r2SCAN meta-GGA run on monoclinic Ge₂Mo₂Si₄W [C2/m, no. 12] finished: mean atomic volume = 13.9 Å³ per atom
r2SCAN meta-GGA run on Ta11Mo [Immm] finished: mean atomic volume = 17.8 Å³ per atom
HSE06 hybrid DFT run on orthorhombic MgPb₂Se₃ [Immm, no. 71] finished: mean atomic volume = 26.5 Å³ per atom
PET-OMAD-S (machine-learned potential) run on Pd5Zn [P4/mmm] finished: mean atomic volume = 14.3 Å³ per atom
r2SCAN meta-GGA run on rhombohedral GaPdPt₂Sc₄ [R-3m, no. 166], -1.5% uniaxial strain along [0001] finished: mean atomic volume = 17.9 Å³ per atom
r2SCAN+rVV10 run on VGaF3 [Pm-3m], -1% biaxial strain in the (001) plane finished: mean atomic volume = 13.5 Å³ per atom
DFT (PBEsol) run on cubic CuSn₃ [Pm-3m, no. 221] finished: mean atomic volume = 22.6 Å³ per atom
r2SCAN+D3(BJ)-ATM run on BaCuSO [Pmmm], +1.5% uniaxial strain along [001] finished: mean atomic volume = 19.9 Å³ per atom
HSE06 hybrid DFT run on triclinic InPS₃Se [P1, no. 1] finished: mean atomic volume = 26.2 Å³ per atom
MACE-MPA-0 (machine-learned potential) run on tetragonal CuN₂Na₅ [I4/mmm, no. 139], -0.5% uniaxial strain along [001] finished: mean atomic volume = 23.5 Å³ per atom
SevenNet-l3i5 (machine-learned potential) run on orthorhombic Co₃Fe₂Mn₃ [Pmm2, no. 25] finished: mean atomic volume = 10.6 Å³ per atom
MACE-MPA-0 (machine-learned potential) run on cubic GeMnRhRu [F-43m, no. 216], -3% biaxial strain in the (001) plane finished: mean atomic volume = 13.7 Å³ per atom